{"compound": "Ba3Sr2Cu", "space_group": "C2/m, No. 12", "method": "DFT-r2SCAN", "volumetric mass density [g/cc]": 3.29}
{"compound": "terbium metaborate", "space_group": "Pbcn, No. 60", "method": "DFT-r2SCAN", "volumetric mass density [g/cc]": 4.88}
{"compound": "Ba2RhCuZn6", "space_group": "Fm-3m, No. 225", "method": "DFT-r2SCAN", "volumetric mass density [g/cc]": 6.21}
{"compound": "Cu2TiV3(PO4)6", "space_group": "P1, No. 1", "method": "r2SCAN+U", "volumetric mass density [g/cc]": 3.45}
{"compound": "KBa2UO5", "space_group": "Immm, No. 71", "method": "r2SCAN+U", "volumetric mass density [g/cc]": 5.91}
{"compound": "BaFeIrP2", "space_group": "I-4m2", "method": "DFT-r2SCAN", "volumetric mass density [g/cc]": 7.58}
{"compound": "BaAu2Se2", "space_group": "I41/amd, No. 141", "method": "r2SCAN+rVV10", "remark": "elastically unstable", "volumetric mass density [g/cc]": 7.91}
{"compound": "CrMn2B4", "space_group": "Immm, No. 71", "method": "DFT-r2SCAN", "volumetric mass density [g/cc]": 6.01}
{"compound": "ScMoGe", "space_group": "P4/nmm", "method": "DFT-r2SCAN", "remark": "elastically unstable", "volumetric mass density [g/cc]": 6.69}
{"compound": "Au5Ga", "space_group": "P21/m, No. 11", "method": "DFT-r2SCAN", "remark": "elastically unstable", "volumetric mass density [g/cc]": 16.7}
{"compound": "La5Y", "space_group": "Cmmm, No. 65", "method": "DFT-r2SCAN", "volumetric mass density [g/cc]": 5.82}
{"compound": "MgV6O15", "space_group": "Cm", "method": "r2SCAN+U", "volumetric mass density [g/cc]": 3.67}
{"compound": "Hf3Rh2Ir", "space_group": "P-3m1", "method": "DFT-r2SCAN", "volumetric mass density [g/cc]": 14.9}
{"compound": "WPd4Cu", "space_group": "Pmmm, No. 47", "method": "DFT-r2SCAN", "volumetric mass density [g/cc]": 12.9}
{"compound": "Ba2MgPd4Sb3", "space_group": "P-4m2", "method": "DFT-r2SCAN", "volumetric mass density [g/cc]": 7.53}
{"compound": "Cs3AuF7", "space_group": "P4/mbm, No. 127", "method": "DFT-r2SCAN", "volumetric mass density [g/cc]": 5.26}
{"compound": "Ba2BiIr3O12", "space_group": "C2/m, No. 12", "method": "DFT-r2SCAN", "volumetric mass density [g/cc]": 8.23}
{"compound": "AgCuSbO4", "space_group": "Imma, No. 74", "method": "DFT-r2SCAN", "remark": "elastically unstable", "volumetric mass density [g/cc]": 6.61}
{"compound": "Ca2NiPt4Si3", "space_group": "P-4m2, No. 115", "method": "DFT-r2SCAN", "remark": "elastically unstable", "volumetric mass density [g/cc]": 9.70}
{"compound": "Ba2Cu2IrO6", "space_group": "R-3m, No. 166", "method": "DFT-r2SCAN", "volumetric mass density [g/cc]": 7.34}
{"compound": "Zr3SnO4F6", "space_group": "Fm-3m, No. 225", "method": "DFT-r2SCAN", "volumetric mass density [g/cc]": 5.82}
{"compound": "CuAu3Te2", "space_group": "R-3m, No. 166", "method": "r2SCAN+rVV10", "volumetric mass density [g/cc]": 9.38}
{"compound": "SrPd6Bi4", "space_group": "P-6m2, No. 187", "method": "DFT-r2SCAN", "volumetric mass density [g/cc]": 10.9}
{"compound": "La3RuCu", "space_group": "C2/m, No. 12", "method": "DFT-r2SCAN", "volumetric mass density [g/cc]": 7.19}
{"compound": "Fe8Ge", "space_group": "I4/mmm, No. 139", "method": "DFT-r2SCAN", "remark": "elastically unstable", "volumetric mass density [g/cc]": 7.92}
{"compound": "CaV2O5", "space_group": "Cmcm", "method": "r2SCAN+U", "remark": "elastically unstable", "volumetric mass density [g/cc]": 3.20}
{"compound": "Ag5F2", "space_group": "C2/m", "method": "DFT-r2SCAN", "remark": "elastically unstable", "volumetric mass density [g/cc]": 8.76}
{"compound": "SrPt2GeSb", "space_group": "P21/m", "method": "DFT-r2SCAN", "remark": "elastically unstable", "volumetric mass density [g/cc]": 10.4}
{"compound": "Ag3CrF8", "space_group": "C222", "method": "r2SCAN+U", "volumetric mass density [g/cc]": 4.49}
{"compound": "SrCu2SnSe4", "space_group": "I222", "method": "r2SCAN+rVV10", "volumetric mass density [g/cc]": 5.41}
{"compound": "CuGeF5", "space_group": "Immm, No. 71", "method": "DFT-r2SCAN", "volumetric mass density [g/cc]": 4.19}
{"compound": "Ho5Ge3C", "space_group": "P63/mcm, No. 193", "method": "DFT-r2SCAN", "volumetric mass density [g/cc]": 8.88}